HfN (space group P63/mmc) by GGA-PBEsol -> bulk modulus B 286 GPa; vs experimental value: HfN (rock salt, Fm-3m): bulk modulus = 306 GPa
monoclinic PtPdSe4 (space group P21/c), (001) in-plane biaxial strain of +4.5%, no out-of-plane cell relaxation by GGA-PBEsol -> calculated energy gap 0.00 eV